First-principles data

1. Sn impurity at the Σ5 (210)[001] symmetric tilt grain boundary in face-centered cubic Ir, solute swapped for an Ir atom 1.2 Å from the plane of the boundary, one per 0.83 nm² of boundary area: r²SCAN (remark: this method missed its lab check) segregation energy relative to a substitutional site in bulk Ir (negative = favorable segregation) -0.82 eV